Simulation summary

PET-MAD (a learned potential) gives oxygen on a monolayer of Al on Au(111) at +3% strain a ΔE_ads(O, θ = 1/4 ML) of -5.51 eV, an adsorption energy of oxygen on increasing the coverage from 1/4 to 1/2 ML of -6.15 eV, an O adsorption energy (θ = 1/2 → 1 ML) of -6.83 eV and a perpendicular O vibrational frequency at 1/4 ML of 400 cm^-1.
r2SCAN (our DFT code, four layers) predicts that O/Ir(1 ML)/Pt/Pd(111) has a ΔE_ads(O, θ = 1/4 ML) of -2.36 eV, an adsorption energy of oxygen on increasing the coverage from 1/4 to 1/2 ML of -1.86 eV, an O adsorption energy (θ = 1/2 → 1 ML) of -0.974 eV and a work function change at 1/4 ML of 0.10 eV.
r2SCAN (our DFT code, four layers) predicts that O* on strained Co(0001) (ε = +4%) has a ΔE_ads(O, θ = 1/4 ML) of -2.94 eV, an adsorption energy of oxygen on increasing the coverage from 1/4 to 1/2 ML of -2.22 eV, a work function change at 1/4 ML of 0.50 eV and a perpendicular O vibrational frequency at 1/4 ML of 467 cm^-1.
BEEF-vdW (VASP) predicts that atomic oxygen on the Pt(111) surface has a ΔE_ads(O, θ = 1/4 ML) of -1.00 eV, an adsorption energy of oxygen on increasing the coverage from 1/4 to 1/2 ML of -0.476 eV, a work function change at 1/4 ML of 0.22 eV and a perpendicular O vibrational frequency at 1/4 ML of 432 cm^-1.
PET-MAD (a learned potential) predicts that oxygen adsorbed on -4.9%-strained V(110) with a subsurface Ru layer has a ΔE_ads(O, θ = 1/4 ML) of -6.14 eV, an adsorption energy of oxygen on increasing the coverage from 1/4 to 1/2 ML of -5.00 eV, an O adsorption energy (θ = 1/2 → 1 ML) of -4.22 eV and a perpendicular O vibrational frequency at 1/4 ML of 465 cm^-1.
r2SCAN (our DFT code, four layers) predicts that atomic oxygen on the Sc(0001) surface has a ΔE_ads(O, θ = 1/4 ML) of -6.84 eV and a work function change at 1/4 ML of -0.037 eV.
BEEF-vdW (VASP) predicts that oxygen on a monolayer of V on Ni on Fe(110) at -0.8% strain has a ΔE_ads(O, θ = 1/4 ML) of -4.75 eV, an adsorption energy of oxygen on increasing the coverage from 1/4 to 1/2 ML of -3.81 eV and an O adsorption energy (θ = 1/2 → 1 ML) of -2.87 eV.
PET-MAD (a learned potential) predicts that oxygen on a monolayer of Ti on Pt(111) has a ΔE_ads(O, θ = 1/4 ML) of -6.61 eV, an adsorption energy of oxygen on increasing the coverage from 1/4 to 1/2 ML of -6.48 eV, an O adsorption energy (θ = 1/2 → 1 ML) of -5.87 eV and a perpendicular O vibrational frequency at 1/4 ML of 535 cm^-1.
PET-MAD (a learned potential) gives oxygen on a monolayer of Ir on Pd on Ir(111) at +6% strain a ΔE_ads(O, θ = 1/4 ML) of -4.09 eV, an adsorption energy of oxygen on increasing the coverage from 1/4 to 1/2 ML of -2.86 eV, an O adsorption energy (θ = 1/2 → 1 ML) of -1.95 eV and a perpendicular O vibrational frequency at 1/4 ML of 368 cm^-1.
PET-MAD (a learned potential) gives adsorbed oxygen on a single-layer Cu skin on Ru(0001) (slab strained by -3%) a ΔE_ads(O, θ = 1/4 ML) of -2.71 eV, an adsorption energy of oxygen on increasing the coverage from 1/4 to 1/2 ML of -1.63 eV, an O adsorption energy (θ = 1/2 → 1 ML) of -0.0614 eV and a perpendicular O vibrational frequency at 1/4 ML of 422 cm^-1.
the mean of r2SCAN and BEEF-vdW predicts that adsorbed oxygen on a single-layer Zn skin on Ir(111) (slab strained by +3%) has a ΔE_ads(O, θ = 1/4 ML) of -2.14 eV, an adsorption energy of oxygen on increasing the coverage from 1/4 to 1/2 ML of -1.67 eV, an O adsorption energy (θ = 1/2 → 1 ML) of 0.234 eV, a work function change at 1/4 ML of 0.65 eV, a perpendicular O vibrational frequency at 1/4 ML of 405 cm^-1 and a ΔE for exchanging the top two layers in the presence of oxygen of 0.46 eV/atom.
the mean of r2SCAN and BEEF-vdW gives oxygen on Cr(110) at +3% strain a ΔE_ads(O, θ = 1/4 ML) of -4.58 eV, an adsorption energy of oxygen on increasing the coverage from 1/4 to 1/2 ML of -3.94 eV, an O adsorption energy (θ = 1/2 → 1 ML) of -3.05 eV, a work function change at 1/4 ML of 0.095 eV, a perpendicular O vibrational frequency at 1/4 ML of 503 cm^-1 and a ΔE for exchanging the top two layers in the presence of oxygen of 0.00 eV/atom.
PET-MAD (a learned potential) predicts that adsorbed oxygen on a single-layer Ti skin on Zr(0001) (slab strained by +0.8%) has a ΔE_ads(O, θ = 1/4 ML) of -7.39 eV, an adsorption energy of oxygen on increasing the coverage from 1/4 to 1/2 ML of -7.16 eV, an O adsorption energy (θ = 1/2 → 1 ML) of -6.29 eV and a perpendicular O vibrational frequency at 1/4 ML of 464 cm^-1.
BEEF-vdW (Quantum ESPRESSO, free layers: 2, layers: 4) gives O* on strained Pd(111) (ε = -3%) a ΔE_ads(O, θ = 1/4 ML) of -0.83 eV, an adsorption energy of oxygen on increasing the coverage from 1/4 to 1/2 ML of -0.248 eV, an O adsorption energy (θ = 1/2 → 1 ML) of 1.15 eV, a work function change at 1/4 ML of 0.61 eV and a perpendicular O vibrational frequency at 1/4 ML of 448 cm^-1.
PET-MAD (a learned potential) predicts that O* on strained Mo(110) (ε = +4%) has a ΔE_ads(O, θ = 1/4 ML) of -5.07 eV, an adsorption energy of oxygen on increasing the coverage from 1/4 to 1/2 ML of -4.91 eV, an O adsorption energy (θ = 1/2 → 1 ML) of -4.33 eV and a perpendicular O vibrational frequency at 1/4 ML of 444 cm^-1.
PET-MAD (a learned potential) predicts that adsorbed oxygen on a single-layer V skin on Ni(111) (slab strained by +3%) has a ΔE_ads(O, θ = 1/4 ML) of -5.70 eV, an adsorption energy of oxygen on increasing the coverage from 1/4 to 1/2 ML of -5.27 eV, an O adsorption energy (θ = 1/2 → 1 ML) of -4.17 eV and a perpendicular O vibrational frequency at 1/4 ML of 576 cm^-1.
PET-MAD (a learned potential) gives the monolayer Ir/Ta(110) surface with adsorbed oxygen a ΔE_ads(O, θ = 1/4 ML) of -3.11 eV, an adsorption energy of oxygen on increasing the coverage from 1/4 to 1/2 ML of -2.32 eV, an O adsorption energy (θ = 1/2 → 1 ML) of -1.46 eV and a perpendicular O vibrational frequency at 1/4 ML of 251 cm^-1.
BEEF-vdW (Quantum ESPRESSO, free layers: 2, layers: 4) predicts that oxygen on Hf(0001) at -4% strain has a ΔE_ads(O, θ = 1/4 ML) of -5.76 eV, an adsorption energy of oxygen on increasing the coverage from 1/4 to 1/2 ML of -5.53 eV, an O adsorption energy (θ = 1/2 → 1 ML) of -4.78 eV, a work function change at 1/4 ML of -0.18 eV and a perpendicular O vibrational frequency at 1/4 ML of 447 cm^-1.
r2SCAN (our DFT code, four layers) predicts that O* on strained Al(111) (ε = +2%) has a ΔE_ads(O, θ = 1/4 ML) of -4.62 eV, an adsorption energy of oxygen on increasing the coverage from 1/4 to 1/2 ML of -5.10 eV, a work function change at 1/4 ML of -0.17 eV and a perpendicular O vibrational frequency at 1/4 ML of 387 cm^-1.
r2SCAN (our DFT code, free layers: 2, k points: 12, layers: 4) predicts that O* on strained Ag(111) (ε = -4.5%) has a ΔE_ads(O, θ = 1/4 ML) of -0.234 eV and a work function change at 1/4 ML of 1.71 eV.
HSE06 (our DFT code) predicts that the monolayer Al/Ag(111) surface with adsorbed oxygen has a ΔE_ads(O, θ = 1/4 ML) of -4.04 eV, an adsorption energy of oxygen on increasing the coverage from 1/4 to 1/2 ML of -4.85 eV, an O adsorption energy (θ = 1/2 → 1 ML) of -5.76 eV and a work function change at 1/4 ML of 0.03 eV.
HSE06 (our DFT code, free layers: 2, k points: 12, layers: 4) gives oxygen adsorbed on -3%-strained Mo(110) with a subsurface Tc layer a ΔE_ads(O, θ = 1/4 ML) of -4.52 eV, an adsorption energy of oxygen on increasing the coverage from 1/4 to 1/2 ML of -3.75 eV and a work function change at 1/4 ML of -0.12 eV.
PET-MAD (a learned potential) predicts that adsorbed oxygen on a single-layer Rh skin on Ru(0001) (slab strained by +3%) has a ΔE_ads(O, θ = 1/4 ML) of -2.96 eV, an adsorption energy of oxygen on increasing the coverage from 1/4 to 1/2 ML of -2.47 eV, an O adsorption energy (θ = 1/2 → 1 ML) of -1.73 eV and a perpendicular O vibrational frequency at 1/4 ML of 451 cm^-1.
PET-MAD (a learned potential) predicts that O/Rh(1 ML)/Os/Ru(0001) has a ΔE_ads(O, θ = 1/4 ML) of -2.69 eV, an adsorption energy of oxygen on increasing the coverage from 1/4 to 1/2 ML of -2.20 eV, an O adsorption energy (θ = 1/2 → 1 ML) of -1.10 eV and a perpendicular O vibrational frequency at 1/4 ML of 477 cm^-1.